amorphous B58Si42 at 2.279 g/cm³ / r2SCAN+rVV10 (remark: a learned potential made the glass; this method failed its lab check; its conductivities tend to be low) / thermal conductivity (Allen-Feldman, 100 K): 0.396 W/m·K / thermal conductivity (Allen-Feldman, 150 K): 0.564 W/m·K / thermal conductivity (Allen-Feldman, 200 K): 0.670 W/m·K / thermal conductivity (Allen-Feldman, 250 K): 0.737 W/m·K / thermal conductivity (Allen-Feldman, 400 K): 0.833 W/m·K / thermal conductivity (Allen-Feldman, 500 K): 0.860 W/m·K
amorphous Hf70Ba18Ti12 oxide / r2SCAN+rVV10 (remark: a learned potential made the glass; this method failed its lab check; its conductivities tend to be low) / thermal conductivity (Allen-Feldman, 100 K): 0.353 W/m·K / thermal conductivity (Allen-Feldman, 150 K): 0.473 W/m·K / thermal conductivity (Allen-Feldman, 200 K): 0.566 W/m·K / thermal conductivity (Allen-Feldman, 250 K): 0.633 W/m·K / thermal conductivity (Allen-Feldman, 400 K): 0.743 W/m·K / thermal conductivity (Allen-Feldman, 500 K): 0.777 W/m·K
Hf$_{37.8}$O$_{35.5}$N$_{26.7}$ glass / r2SCAN+rVV10 (remark: a learned potential made the glass; this method failed its lab check; its conductivities tend to be low) / thermal conductivity (Allen-Feldman, 100 K): 0.414 W/m·K / thermal conductivity (Allen-Feldman, 150 K): 0.559 W/m·K / thermal conductivity (Allen-Feldman, 200 K): 0.673 W/m·K / thermal conductivity (Allen-Feldman, 250 K): 0.758 W/m·K / thermal conductivity (Allen-Feldman, 400 K): 0.899 W/m·K / thermal conductivity (Allen-Feldman, 500 K): 0.943 W/m·K
amorphous (SiO2)0.701(B2O3)0.201(P2O5)0.097 / r2SCAN+rVV10 (remark: a learned potential made the glass; this method failed its lab check; its conductivities tend to be low) / thermal conductivity (Allen-Feldman, 600 K): 0.930 W/m·K
amorphous Hf85Al15 oxynitride with 22% N / r2SCAN+rVV10 (remark: a learned potential made the glass; this method failed its lab check; its conductivities tend to be low) / thermal conductivity (Allen-Feldman, 600 K): 0.974 W/m·K
amorphous Zr50Nb35Ti15 oxide / r2SCAN+rVV10 (remark: a learned potential made the glass; this method failed its lab check; its conductivities tend to be low) / thermal conductivity (Allen-Feldman, 600 K): 1.16 W/m·K
indium-germanium-arsenic-sulfur glass (6 at.% In, 23 at.% Ge, 20 at.% As and 51 at.% S) / r2SCAN+rVV10 (remark: a learned potential made the glass; this method failed its lab check; its conductivities tend to be low) / thermal conductivity (Allen-Feldman, 100 K): 0.167 W/m·K / thermal conductivity (Allen-Feldman, 150 K): 0.184 W/m·K / thermal conductivity (Allen-Feldman, 200 K): 0.193 W/m·K / thermal conductivity (Allen-Feldman, 250 K): 0.199 W/m·K / thermal conductivity (Allen-Feldman, 400 K): 0.205 W/m·K / thermal conductivity (Allen-Feldman, 500 K): 0.207 W/m·K
amorphous Hf62Ti38 oxide / r2SCAN+rVV10 (remark: a learned potential made the glass; this method failed its lab check; its conductivities tend to be low) / thermal conductivity (Allen-Feldman, 600 K): 1.03 W/m·K